{"compound": "BiTaS4", "space_group": "I41/a", "method": "MACE-MPA-0 (machine-learned potential)", "volume [Å^3/atom]": 24.4}